Task: estimate the r²SCAN+rVV10 result for K6HgO2 (P-31m).
Answer: field gradient Vzz (K) 4.35 ×10²¹ V/m², field gradient's asymmetry (K) 0.59, quadrupole coupling size (K) 6.34 MHz, highest NQR line (K) 3.35 MHz, field gradient Vzz (O) -0.34 ×10²¹ V/m² and field gradient's asymmetry (O) 0.00

Q: What does r²SCAN+U give for MnCs2P4O12 (P21/c, monoclinic)?
A: The field gradient Vzz (Mn) is 0.64 ×10²¹ V/m², the field gradient's asymmetry (Mn) is 0.75, the quadrupole coupling size (Mn) is 5.12 MHz and the highest NQR line (Mn) is 1.41 MHz.